Within HSE06, Al1 Pt6 Sc1 (#123) is found to have an enthalpy of formation of -1.0 eV atom⁻¹.
As2 Ga4 In1 P3 (#160) was studied in PBEsol, where its enthalpy of formation equals -0.3 eV atom⁻¹.
Within HSE06+D3(BJ), tungsten sesquioxide (W2O3) (#194) is found to have an enthalpy of formation of -0.9 eV atom⁻¹.
YCuAs (P63/mmc) was studied in PET-OMAD-S (machine-learned potential), where its enthalpy of formation equals -0.9 eV atom⁻¹.
Bi1 Br2 I4 K2 Tl1 (#1) was studied in PBEsol+D3(BJ) (remark: doubtful: it relaxed to a cell whose proportions differ from the given one's by over 8%), where its enthalpy of formation equals -1.4 eV atom⁻¹.
Within HSE06, Li1 Lu1 Zn1 (#189) is found to have an enthalpy of formation of -0.2 eV atom⁻¹.
Cl6 Na1 Rh1 (#148) was studied in rMS-RPBEl, where its enthalpy of formation equals -0.5 eV atom⁻¹.
Within r2SCAN+rVV10, PbCd3Te4 (Cm) is found to have an enthalpy of formation of -0.4 eV atom⁻¹.
Within LDA, Se6 Sn2 Ti1 (#12) (remark: doubtful: it includes the strain energy of another functional's geometry) is found to have an enthalpy of formation of -0.5 eV atom⁻¹.
Within r2SCAN-L, Rb1 Rh1 Se2 (#166) is found to have an enthalpy of formation of -0.8 eV atom⁻¹.
Al1 Ga1 Y6 Zn4 (#12) was studied in PET-OMAD-S (machine-learned potential), where its enthalpy of formation equals -0.4 eV atom⁻¹.
Within rMS-RPBEl, TiNbGaC (P-6m2) is found to have an enthalpy of formation of -0.7 eV atom⁻¹.
Within PBEsol, Bi1 Li2 Rb1 (#166) is found to have an enthalpy of formation of -0.5 eV atom⁻¹.
Ag1 Br6 Na1 Sn2 (#146) was studied in SCAN+rVV10 (remark: doubtful: it includes the strain energy of another functional's geometry), where its enthalpy of formation equals -1.0 eV atom⁻¹.
H4 K4 Pd1 Pt1 (#65) was studied in r2SCAN, where its enthalpy of formation equals -0.4 eV atom⁻¹.
KZnAuSe2 (Cmme) was studied in HSE06, where its enthalpy of formation equals -0.8 eV atom⁻¹.
Within HSE06, TiMo2Cr (P4/mmm) is found to have an enthalpy of formation of 0.3 eV atom⁻¹.
Ta1 Zr3 (#25) was studied in SOGGA, where its enthalpy of formation equals 0.1 eV atom⁻¹.
Within PBEsol, B3 N4 Ti1 (#6) is found to have an enthalpy of formation of -1.1 eV atom⁻¹.
Within LDA, As1 Ga5 P1 Sb3 (#160) is found to have an enthalpy of formation of -0.2 eV atom⁻¹.
Co1 Ir3 Pt8 (#12) was studied in r2SCAN (remark: doubtful), where its enthalpy of formation equals 0.0 eV atom⁻¹.
Al6 Ir4 Nb1 Ta1 (#139) was studied in r2SCAN+rVV10, where its enthalpy of formation equals -0.8 eV atom⁻¹.
Au4 La1 (#139) was studied in PBEsol, where its enthalpy of formation equals -0.5 eV atom⁻¹.
Rb2NaInBr4 (P2/m) was studied in PBEsol, where its enthalpy of formation equals -1.5 eV atom⁻¹.
La2ScSbTe6 (Cm) was studied in r2SCAN+D3(BJ), where its enthalpy of formation equals -1.2 eV atom⁻¹.
Within LDA, Br2 O1 Os1 (#71) (remark: doubtful: it includes the strain energy of another functional's geometry) is found to have an enthalpy of formation of -0.8 eV atom⁻¹.
Within optB88-vdW, InCrO2 (R-3m) (remark: doubtful: it includes the strain energy of another functional's geometry) is found to have an enthalpy of formation of -1.7 eV atom⁻¹.
Ba2 O6 Rh1 Ta1 (#225) was studied in WC (remark: doubtful: it includes the strain energy of another functional's geometry), where its enthalpy of formation equals -2.5 eV atom⁻¹.
S4 Sn3 Te2 (#156) was studied in LDA, where its enthalpy of formation equals -0.3 eV atom⁻¹.
B4 Ti1 W3 (#25) was studied in r2SCAN, where its enthalpy of formation equals -0.6 eV atom⁻¹.
Within LDA, In4 N1 P2 Sb1 (#25) (remark: doubtful: it includes the strain energy of another functional's geometry) is found to have an enthalpy of formation of -0.1 eV atom⁻¹.
In the lab, Mo2N (phase not stated) shows a formation enthalpy of -19.5 kcal/mol (298.15 K, combustion calorimetry). Mo2N (P-31m) was studied in rSCAN (remark: doubtful: it includes the strain energy of another functional's geometry), where its enthalpy of formation equals -0.4 eV atom⁻¹.